First-principles data

According to RPBE on r²SCAN geometries, copper diffusing by the vacancy mechanism in MoC in P6̄m2 (on C's site, paired with a vacancy of C) (remark: the same calculation in r2SCAN missed its lab check) has a Q at fixed vacancy concentration of 1.43 eV.